{"compound": "nickel", "space_group": "Fm-3m", "system": "loosely packed step along the [11-2] direction on the (111) facet, unreconstructed, one layer high, from the vicinal (243) surface with terraces 7.3 Å wide", "method": "RPBE on rescaled PBEsol geometries", "remark": "the same calculation in r2SCAN+rVV10 missed its lab check", "E_step per period along the step [meV]": 692, "step energy per unit length [meV/Å]": 158.9}
{"compound": "cobalt metal", "space_group": "Fm-3m", "system": "loosely packed step along the [11-2] direction on the (111) facet, unreconstructed, one layer high, from the vicinal (132) surface with terraces 4.9 Å wide", "method": "GGA-PBEsol", "remark": "the same calculation in r2SCAN+rVV10 missed its lab check", "E_step per period along the step [meV]": 951, "step energy per unit length [meV/Å]": 224.2}